- InAu$_3$Cu [Pmmn]: r²SCAN free-carrier plasma energy without interband screening 5.95 eV, minimum unscreened plasma energy over polarizations 5.41 eV, Q$_{LSP}$ (−ε′/ε″) at 633 nm 1.5, solar energy absorption of an opaque layer 24 %, luminous transmittance T$_{lum}$ for a 10 nm thin film 39 %, hyperbolic spectral bandwidth Δ(ħω) 0.00 eV